Simulation summary

Within r2SCAN, a (10-10) film of Pd2Te3 (about 11 Å thick, with sulfur in place of the outermost tellurium) is found to have a density of states within about 0.2 eV of the Fermi level of 0.382 states/eV per atom.

Substitutional Zn on the Pt site in MoPt2-type Pt2W (on 1 of 18 sublattice sites) was studied in vdW-DF3-opt2, where its density of states within about 0.4 eV of the Fermi level equals 0.518 states/eV per atom.